formula, symmetry, method, atomic volume [Å3/atom]
Cu6TeS2Se3, P3m1, PBEsol, 18.8